Simulation summary

crystal, symmetry, case, method, remark, result
SiCl2I adsorbed on Ni-terminated δ-Ni2Si(100) (axes b < a < c), -, -, rev-vdW-DF2, "a bond is so stretched that an adsorbate may be little more than its pieces; some starts fell apart, so it may be short-lived", total net Bader charge summed over the adsorbate atoms -0.05 e; ΔΦ (after minus before adsorption) at one adsorbate per 1.05 nm² 0.04 eV; ω_max of the adsorbate (harmonic) 542 cm⁻¹
Si, -, "substitutional Au complexed with substitutional Al, charge +1, spin 1/2, about Cs symmetry, nucleus: Al with 3 Si at 2.42 to 2.44 Å and 1 Au at 2.56 Å, part of the defect, 3.98 Å from the atom with the most spin", HSE06, the isotropic part lacks core polarization, smallest-magnitude principal component of A(²⁷Al) -8.39 MHz; ²⁷Al principal hyperfine constant A_ii (middle in magnitude) -12.7 MHz; largest-magnitude principal component of A(²⁷Al) -14.3 MHz
V5Si3, I4/mcm, -, RPBE//rev-vdW-DF2, not checked against measurements, Δ_fG at T = 200 °C within the harmonic approximation -0.544 eV per atom; Δ_fG at T = 300 °C within the harmonic approximation -0.538 eV per atom; Δ_fG at T = 400 °C within the harmonic approximation -0.533 eV per atom
monoclinic (P21/c) HfO2 with Sn on 6.25% of the cation sites and uncompensated vacancies on 1.56% of the O sites, -, "stress-free, one quasi-random Hf30Sn2O63 cell", HSE06, not checked against measurements, "min(a_pc, b_pc, c_pc) 5.118 angstrom; b_pc (a_pc ≤ b_pc ≤ c_pc) 5.173 angstrom; long-axis lattice parameter of the pseudocubic cell 5.312 angstrom"
α-cristobalite SiO2(101) with 4.9 Q³ silanols/nm², -, "N atom (in C4H12N2Si; bonded to 2 C and Si; accepting an H bond from O) of the adsorbed product of the step O-SiH(NMe2)2* + H → O-Si(NMe2)2* + H2 (earlier: SiH(NMe2)3 binds at O-H and loses NMe2 as HNMe2), coverage 0.61 per nm²", HSE06 ΔSCF on r2SCAN+rVV10 geometries, "its lab check passed, but had no case like this; the product may have lower forms", "N 1s core ionization energy (relative to the vacuum level of the surface with no adsorbate, calibrated using one experimental peak) 404.47 eV"
amorphous InGaZnO4, -, "defect-free, quenched sample 3", HSE06 ΔSCF on r2SCAN geometries, such values missed their lab check; a learned potential made the glass, shift of the mean ΔBE (O 1s − In 3d) from its value in crystalline In2O3 0.11 eV; change in the site-averaged binding-energy spacing ΔE_B(O 1s − Ga 2p) on going from crystalline β-Ga2O3 to the sample -0.26 eV; shift of the mean ΔBE (O 1s − Zn 2p) from its value in crystalline ZnO -0.29 eV
gas-phase ion-pair formation e⁻ + MeCpH → MeCp⁺ + H⁻ + e⁻, -, parent molecule: 1-methylcyclopentadiene, B2GP-PLYP-D3(BJ)//ωB97X-D3(BJ), not checked against measurements; a ground state's spin is unsure, reaction threshold energy from thermochemistry at 0 K 10.72 eV
the gas-phase ligand exchange Ir(C2H4)2Cp + AlH3 → IrH(C2H4)2 + AlH2Cp, -, -, transition-state theory with Eckart tunneling on ωB97M-V//ωB97X-D3(BJ), not checked against measurements; one step's saddle wasn't found in DFT, high-pressure-limit log₁₀(reaction efficiency per collision) at 100 °C -13.1; high-pressure-limit log₁₀(reaction efficiency per collision) at 200 °C -9.9; high-pressure-limit log₁₀(reaction efficiency per collision) at 300 °C -8.5; high-pressure-limit log₁₀(reaction efficiency per collision) at 400 °C -7.8